First-principles data

cubic ZrRu (100)/orthorhombic AlInN2 (010) [wurtzite (10-10)] / r²SCAN+rVV10 with HSE06 band edges (remark: this method failed a lab check: a barrier's change between two metals on one substrate) / n-type barrier height: 0.42 eV / p-type barrier height: 2.10 eV
face-centered cubic platinum (110)/monoclinic gallium oxide (100) / r²SCAN+rVV10 with HSE06 band edges (remark: this method failed a lab check: a barrier's change between two metals on one substrate) / n-type barrier height: 0.77 eV / p-type barrier height: 3.40 eV [experiment: Pt on Ga2O3 (β): Schottky barrier for electrons = 1.58 eV (1.1e+17 carriers per cm³, n-type, ideality factor 1.03, I-V)]
I41md NbP(103) on Pnnm FeAs2(010) / r²SCAN+rVV10 with HSE06 band edges (remark: this method failed a lab check: a barrier's change between two metals on one substrate) / n-type barrier height: 0.38 eV / p-type barrier height: 0.94 eV
rhodium (001)/anatase-structured titanium dioxide (001) stack / r²SCAN+rVV10 with HSE06 band edges / n-type barrier height: 0.65 eV [experiment: Rh on TiO2 (rutile): Schottky barrier for electrons = 0.6 eV (n-type, in air)]
film of Rh2Sn on Cd2SeTe (110) / r²SCAN with HSE06 band edges (remark: this method failed its lab check) / n-type barrier height: 0.07 eV / p-type barrier height: 1.02 eV
cementite-type Cr3C (001)/orthorhombic AlInN2 (010) [wurtzite (10-10)] / r²SCAN+rVV10 with HSE06 band edges (remark: this method failed a lab check: a barrier's change between two metals on one substrate) / n-type barrier height: 0.38 eV / p-type barrier height: 2.14 eV
tetragonal zirconium silicon sulfide (001)/tetragonal calcium molybdate (001) / r²SCAN+rVV10 with HSE06 band edges (remark: this method failed a lab check: a barrier's change between two metals on one substrate) / n-type barrier height: 0.58 eV / p-type barrier height: 4.24 eV
film of VPt on 3C-SiC (001) / r²SCAN with HSE06 band edges (remark: this method failed its lab check) / n-type barrier height: 0.75 eV / p-type barrier height: 1.47 eV
Ga in place of Si at the interface of PtSi(110) on Si(111), 1.3×10¹⁴ per cm² / DFT-HSE06 (remark: an idealized interface; the same calculation in r2SCAN failed its lab check) / electron injection barrier at the contact: 0.65 eV / barrier height for hole injection from the contact: 0.50 eV
film of LaZn on silicon (111) / r²SCAN with HSE06 band edges (remark: this method failed its lab check) / n-type barrier height: 0.33 eV / p-type barrier height: 0.78 eV
rhombohedral PdCoO2 (01-12)/monoclinic SrBi2O4 (100) / r²SCAN+rVV10 with HSE06 band edges (remark: this method failed a lab check: a barrier's change between two metals on one substrate) / n-type barrier height: 0.93 eV / p-type barrier height: 2.60 eV
tetragonal molybdenum dioxide (100)/orthorhombic strontium carbonate (100) / r²SCAN+rVV10 with HSE06 band edges (remark: this method failed a lab check: a barrier's change between two metals on one substrate) / n-type barrier height: 2.83 eV / p-type barrier height: 3.57 eV
Au3Cu on InGaAs2(110) / r²SCAN with HSE06 band edges (remark: this method failed its lab check) / n-type barrier height: 0.17 eV / p-type barrier height: 0.35 eV
hexagonal Pd2Ge (10-10)/hexagonal cadmium sulfide (11-20) / r²SCAN+rVV10 with HSE06 band edges (remark: this method failed a lab check: a barrier's change between two metals on one substrate) / n-type barrier height: 0.12 eV / p-type barrier height: 2.07 eV
cubic FeCo (110)/tetragonal NaMgAs (101) / r²SCAN+rVV10 with HSE06 band edges (remark: this method failed a lab check: a barrier's change between two metals on one substrate) / n-type barrier height: 1.16 eV / p-type barrier height: 0.60 eV
film of tin on aluminum nitride (10-10) / r²SCAN with HSE06 band edges (remark: this method failed its lab check) / n-type barrier height: 2.48 eV / p-type barrier height: 3.13 eV
film of PdSn3 on 4H-SiC (0001) / r²SCAN with HSE06 band edges (remark: this method failed its lab check) / n-type barrier height: 1.58 eV / p-type barrier height: 1.56 eV
Hf(0001) on ThO2(111) (fluorite structure) / r²SCAN+rVV10 with HSE06 band edges / n-type barrier height: 1.36 eV
indium (101)/zirconium silicate (101) stack / r²SCAN+rVV10 with HSE06 band edges / n-type barrier height: 2.28 eV
cubic LaRu2 (111)/tetragonal magnesium fluoride (101) / r²SCAN+rVV10 with HSE06 band edges (remark: this method failed a lab check: a barrier's change between two metals on one substrate) / n-type barrier height: 1.91 eV / p-type barrier height: 7.72 eV
Y3Si5 on Si(111), with segregated Ge / r²SCAN with HSE06 band edges (remark: this method failed its lab check) / n-type barrier height: 0.18 eV / p-type barrier height: 0.94 eV
Cr(110) on MgGa2O4(001) (spinel structure) / r²SCAN+rVV10 with HSE06 band edges / n-type barrier height: 1.14 eV
osmium (0001)/tantalum pentoxide (110) stack / r²SCAN+rVV10 with HSE06 band edges / n-type barrier height: 1.99 eV
tetragonal copper dialuminide (101)/wurtzite-stannite Cu2CdSiS4 (010) / r²SCAN+rVV10 with HSE06 band edges (remark: this method failed a lab check: a barrier's change between two metals on one substrate) / n-type barrier height: 0.76 eV / p-type barrier height: 1.60 eV
sodium (110)/Ca-terminated calcium titanate (010) stack / r²SCAN+rVV10 with HSE06 band edges / n-type barrier height: 0.38 eV
CoAl on AlAs(001) / r²SCAN with HSE06 band edges (remark: this method failed a lab check: a barrier's change between two contacts on one III–V crystal; this method failed a lab check: a barrier's change between two nitrides or other such compounds on Si or Ge) / n-type barrier height: 0.97 eV / p-type barrier height: 1.02 eV
monolayer PtS2 on RhTe2 / r²SCAN+rVV10 with HSE06 band edges (remark: this method failed a lab check: a barrier's change between two contacts, against spectra) / n-type barrier height: 0.876 eV / p-type barrier height: 1.775 eV
film of chromium diboride on 4H-SiC (000-1) / r²SCAN with HSE06 band edges (remark: this method failed its lab check) / n-type barrier height: 0.98 eV / p-type barrier height: 2.15 eV
magnesium (0001)/yttrium orthosilicate (001) stack / r²SCAN+rVV10 with HSE06 band edges / n-type barrier height: 1.72 eV
film of cobalt monosilicide on zinc oxide (10-10) / r²SCAN with HSE06 band edges (remark: this method failed its lab check) / n-type barrier height: 0.07 eV / p-type barrier height: 2.43 eV
film of dicobalt silicide on AlGaAs2 (001) / r²SCAN with HSE06 band edges (remark: this method failed a lab check: a barrier's change between two contacts on one III–V crystal; this method failed a lab check: a barrier's change between two nitrides or other such compounds on Si or Ge) / n-type barrier height: 0.97 eV / p-type barrier height: 0.77 eV
film of Nb6C5 on gallium nitride (10-10) / r²SCAN with HSE06 band edges (remark: this method failed its lab check) / n-type barrier height: 0.64 eV / p-type barrier height: 2.51 eV